Calculated properties

According to r2SCAN ΔSCF on r2SCAN+rVV10 geometries, a C atom (bonded to 3 H and C; one of 2 alike) of intact adsorbed acetylacetone (enol) on bare Al(111) (coverage 0.91 per nm²) (remark: not checked against measurements; the hole is probably overscreened in this small cell) has a core-level C 1s binding-energy shift (relative to C bonded to 3 H and C in gaseous Hacac, 1.50 Å from its heavy neighbour, after adding the adsorbate-free surface's work function) of -1.54 eV and a final-state (screening) part of the C 1s shift (relative to C bonded to 3 H and C in gaseous Hacac, 1.50 Å from its heavy neighbour, after adding the adsorbate-free surface's work function) of -1.77 eV.

According to transition-state theory on r2SCAN+rVV10, the reaction Hf-O + H2 → Hf-H + H-O of one molecule with one Hf-O bond in a-HfO2 (at one 2.17 Å bond picked as typical, with the attacked Hf bonded to 7 O, and the leaving O to 4 Hf at angles of 101°, 106° and 130° to the bond) (remark: not checked against measurements; a learned potential made the glass; the search is unsure in glasses with a metal; rough, as the saddle's unstable mode wasn't resolved; the attacked bond doesn't fully break; no tunnelling or back reaction) has a log10 of the rate constant in s⁻¹ (once the molecule is beside the bond, 400 °C) of -1.4, a log10 of the rate per bond in s⁻¹ (in equilibrium with the gas at 1 bar, 400 °C) of -11.0, a log10 of the rate constant in s⁻¹ (once the molecule is beside the bond, 900 °C) of 4.3 and a log10 of the rate per bond in s⁻¹ (in equilibrium with the gas at 1 bar, 900 °C) of -3.7.

According to r2SCAN + SOC + Boltzmann transport with a constant mean free path, Ga5Pd13 (space group C2/m, #12) (r2SCAN structure, axes b < c < a) (remark: not checked against measurements) has a transverse orbital magnetoresistance Δρ/ρ (averaged over three axes, with field times mean free path at 100 T nm) of 3.7 %, a transverse orbital magnetoresistance Δρ/ρ (averaged over three axes, with field times mean free path at 1000 T nm) of 80 %, a longitudinal orbital magnetoresistance Δρ/ρ (averaged over three axes, with field times mean free path at 100 T nm) of 1.8 % and a longitudinal orbital magnetoresistance Δρ/ρ (averaged over three axes, with field times mean free path at 1000 T nm) of 31 %.

At the DFT-HSE06 level, oxygen in an interstitial position in beta-N4Si3 (space group P63/m, #176) (charge +1, spin 1/2, about C1 symmetry, nucleus: Si with 4 N at 1.69 to 1.80 Å, 1.8 Å from the atom with the most spin, the higher in isotropic coupling's size of 2 such) shows a net spin on the atom (in its Voronoi cell) of -0.005 electrons, a net s spin on the atom (in its PAW sphere) of -0.002 electrons, a net p spin on the atom (in its PAW sphere) of -0.006 electrons and a net d spin on the atom (in its PAW sphere) of 0.001 electrons.